DFT results

- zircon (ZrSiO4), F–P complex (F_O–P_Si), charge -1, spin 1/2, about C1 symmetry, nucleus: F with 2 Zr at 2.10 to 2.18 Å, 3 O at 2.32 to 2.40 Å and 1 P at 2.40 Å, part of the defect, 2.18 Å from the atom with the most spin: DD-PBE0 on HSE06 geometries (remark: this charge is never the stable one) isotropic ¹⁹F hyperfine coupling a 14.0 MHz, axial ¹⁹F hyperfine coupling b (A∥ = a + 2b) 37.0 MHz, net spin on the atom (in its Voronoi cell) 0.059 electrons
- monoclinic HfO2, F–La complex (F_O–La_Hf), charge +1, spin 1/2, on the O site with 3 Hf at a mean 2.08 Å, about C1 symmetry, nucleus: F with 2 Hf at 2.08 to 2.23 Å and 1 La at 2.32 Å, part of the defect, 3.11 Å from the atom with the most spin: PBEsol on HSE06 geometries (remark: in a test radical the isotropic part was over 25% off the all-electron value) isotropic ¹⁹F hyperfine coupling a 0.06 MHz, axial ¹⁹F hyperfine coupling b (A∥ = a + 2b) 0.98 MHz